chalcopyrite silver gallium diselenide, As atom occupying a Se lattice site (As_Se), 1 in 16 / DFT (PBE) / substitution energy E_sub 1.34 eV
W4S7Te [P3m1], Ta substituting for W (site 4 of 4), 1 in 12 / PBE+D3(BJ) / substitution energy E_sub -0.76 eV
Sn2GeSi [P3m1], Al substituting for Ge (site 2 of 2), 1 in 8 / DFT (PBEsol) / substitution energy E_sub 0.28 eV
Pb3S2Se [I4/mmm], Bi substituting for Se, 1 in 5 / r2SCAN meta-GGA (remark: doubtful) / substitution energy E_sub 2.58 eV
Si2CGe [Pmm2], P atom occupying a Si lattice site (P_Si) (next to 2 C), 1 in 16 / PET-MAD-S 1.6 (machine-learned potential) / substitution energy E_sub 0.63 eV
Sc3ThAs4 [Pm-3m], Sr atom occupying a Th lattice site (Sr_Th), 1 in 4 / rev-vdW-DF2 (remark: doubtful: it includes the strain energy of another functional's geometry) / substitution energy E_sub 0.80 eV
Al3Pt2 [P-3m1], Ga atom occupying an Al lattice site (Ga_Al) (11-fold site), under -0.8% of biaxial strain in the (0001) plane, 1 in 27 / r2SCAN meta-GGA (remark: doubtful: it includes the strain energy of another functional's geometry) / substitution energy E_sub 0.71 eV
Si3C2Ge [I-4m2], Bi substituting for Si (next to 4 C), 1 in 15 / DFT (PBE) / substitution energy E_sub 3.60 eV
In2AsP [P-4m2], C atom occupying a P lattice site (C_P) (site 1 of 2), 1 in 6 / DFT (PBEsol) / substitution energy E_sub 3.33 eV
CuSnO2 [P4mm], In substituting for Cu, 1 in 8 / DFT-LDA (remark: doubtful: it includes the strain energy of another functional's geometry) / substitution energy E_sub -1.97 eV
BiSbSe3 [R3m], Pb atom occupying a Sb lattice site (Pb_Sb), 1 in 7 / DFT-LDA (remark: doubtful: it includes the strain energy of another functional's geometry) / substitution energy E_sub -0.08 eV
CrCuBr4 [P2/m], S atom occupying a Br lattice site (S_Br) (next to 1 Cr and 2 Cu), 1 in 16 / r2SCAN meta-GGA (remark: doubtful: it includes the strain energy of another functional's geometry) / substitution energy E_sub 0.59 eV
SnPb3S4 [P4/mmm], Tl atom occupying a Sn lattice site (Tl_Sn), 1 in 4 / r2SCAN meta-GGA / substitution energy E_sub -0.04 eV
half-Heusler CoNbSb, Sn atom occupying a Sb lattice site (Sn_Sb), 1 in 8 / rev-vdW-DF2 (remark: doubtful: it includes the strain energy of another functional's geometry) / substitution energy E_sub -0.37 eV
WMo3Se2Te6 [P-6m2], I substituting for Se, 1 in 6 / rev-vdW-DF2 / substitution energy E_sub 0.97 eV
tetragonal magnesium fluoride, O atom occupying a F lattice site (O_F), 1 in 16 / SevenNet-l3i5 (machine-learned potential) / substitution energy E_sub 4.09 eV
Mg2SrSb2 [P-3m1], Ag atom occupying a Mg lattice site (Ag_Mg), 1 in 12 / DFT (PBEsol) / substitution energy E_sub 1.29 eV
pseudocubic cadmium indium selenide, P atom occupying a Se lattice site (P_Se), 1 in 16 / DFT (PBEsol) / substitution energy E_sub 1.95 eV
Mg2LaTaO6 [R-3], Ba substituting for La, 1 in 4 / MACE-MPA-0 (machine-learned potential) / substitution energy E_sub 2.70 eV
Ge5HfN8 [Pm], O atom occupying a N lattice site (O_N) (site 1 of 8), 1 in 16 / SevenNet-l3i5 (machine-learned potential) / substitution energy E_sub -1.83 eV
SnMgSSe [R3m], Ag atom occupying a Mg lattice site (Ag_Mg), 1 in 7 / DFT-LDA / substitution energy E_sub 2.36 eV
Sb4Se3Te3, P atom occupying a Te lattice site (P_Te) (site 3 of 3) in a sheet, 1 in 6 / DFT (PBEsol) (remark: doubtful) / substitution energy E_sub 1.19 eV
PtSeTe [P3m1], S atom occupying a Se lattice site (S_Se), 1 in 9 / MACE-MPA-0 (machine-learned potential) (remark: doubtful: it includes the strain energy of another functional's geometry) / substitution energy E_sub 0.31 eV
Y2PCl3 [P4/mmm], Si atom occupying a P lattice site (Si_P), 1 in 4 / r2SCAN meta-GGA / substitution energy E_sub 2.19 eV
Zn2SrSb2 [P-3m1], Ge atom occupying a Sb lattice site (Ge_Sb), 1 in 12 / r2SCAN meta-GGA / substitution energy E_sub 0.85 eV
vanadium aluminum carbide MAX phase [P63/mmc], Hg atom occupying an Al lattice site (Hg_Al), 1 in 8 / DFT (PBEsol) (remark: doubtful) / substitution energy E_sub 0.92 eV
NbMoN2 [P-3m1], W substituting for Mo, 1 in 8 / DFT (PBEsol) / substitution energy E_sub 0.45 eV
fcc indium, substitutional Sb dopant (Sb_In), 1 in 27 / DFT (PBE) / substitution energy E_sub 0.04 eV
AlHfTa2C2 [P-6m2], Si atom occupying an Al lattice site (Si_Al) (next to 6 Al and 6 Ta), 1 in 6 / DFT (PBE) / substitution energy E_sub 0.26 eV
pyrite-type platinum diantimonide [Pa-3], Ga atom occupying a Sb lattice site (Ga_Sb), 1 in 32 / PET-MAD-S 1.6 (machine-learned potential) / substitution energy E_sub 0.32 eV
Ta2VB6 [R-3m], Fe substituting for V, 1 in 4 / r2SCAN meta-GGA (remark: doubtful) / substitution energy E_sub 1.78 eV
beta-indium monoselenide, As atom occupying a Se lattice site (As_Se), 1 in 16 / PBE+D3(BJ) / substitution energy E_sub 1.56 eV